## CsRb3K2As2 (P3m1)
r²SCAN+rVV10 results
formation energy per atom: -0.45 eV/atom

## NiSe2O5 (Pbcn, no. 60)
r²SCAN+U results
formation energy per atom: -1.00 eV/atom

## intermetallic LaRh2IrAl4 (R-3m, no. 166)
DFT-r2SCAN results
formation energy per atom: -0.92 eV/atom

## NaBH4 (P42/nmc, no. 137)
DFT-r2SCAN results
formation energy per atom: -0.38 eV/atom
experimental value: NaBH4 (Fm-3m): formation enthalpy -191 kJ/mol, or -0.33 eV/atom